DFT results

ZrGeO4 (space group P-4m2) by GW (G₀W₀@PBE) -> computed smallest direct gap 2.316 eV